First-principles data

Within PBEsol, ordered Sn0.25Ge0.25Si0.5O2 [Pmmm] (remark: doubtful: the cell and its end members may not have kept one structure) is found to have a mixing energy relative to GeSiO4 and SnSiO4 in the Pmmm structure of 12.22 meV per atom.